Calculated properties

Q: What does DFT (PBE) give for Ti$_{2}$CN (space group Pmm2, #25) (+2.4% isotropic strain within the (100) plane)?
A: The unit-cell edge length a is 2.665 Å, the unit-cell edge length b is 3.049 Å, the cell length c is 5.277 Å, the density is 4.715 g/cm^3, the average distance from each atom to its closest neighbor is 2.203 Å and the distance from nitrogen to the closest atom in its first coordination shell is 2.197 Å.

Task: estimate the HSE06@PBE result for GeSiN$_{2}$O (space group P2$_{1}$, #4) (+1.5% isotropic strain within the (010) plane).
Answer: computed minimum vertical band gap 5.157 eV